Calculated properties

Formula; Symmetry; Case; Method; Remark; Result
K2AgCoF6; Fm-3m; +1% biaxial strain in the (001) plane, other dimensions held; PBEsol; doubtful: the cells may differ in a second way, such as a distortion that only some of them made, so their differences needn't come from the stated change; "density of states within about 0.2 eV of the Fermi level 0.931 states/eV per atom; spin polarisation near the Fermi level -70.09 %; largest spin moment on one atom 2.738 μB"
θ-TaN; P-6m2; -; WC; -; density of states within about 0.2 eV of the Fermi level 0.035 states/eV per atom
rutile-type ruthenium dioxide; -; -; LDA; -; density of states within about 0.2 eV of the Fermi level 0.550 states/eV per atom
NbSnSe2Te2; P-6m2; at 3 GPa; PBE; -; density of states within about 0.2 eV of the Fermi level 0.506 states/eV per atom
gallium(III) sulfide; R-3c; on the lattice of In2S3; PBE; doubtful; density of states within about 0.2 eV of the Fermi level 0.035 states/eV per atom
PbTaCSn; P3m1; -; r2SCAN; -; "density of states within about 0.2 eV of the Fermi level 0.593 states/eV per atom; mean Fermi velocity 4.504 10⁵ m/s"
HfSTe; P3m1; +2% uniaxial strain along [11-20], other dimensions held; r2SCAN; -; density of states within about 0.2 eV of the Fermi level 0.111 states/eV per atom
Hf2CN; R-3m; -; PBEsol; -; density of states within about 0.2 eV of the Fermi level 0.227 states/eV per atom